formula	space group	functional	result
VCoIr$_{6}$	P4/mmm, No. 123	r2SCAN	total magnetic moment per atom 0.00 μB per atom
C$_{10}$H$_{10}$N$_{4}$OS	P-1, No. 2	r2SCAN+rVV10	K$_{0}$ 16 GPa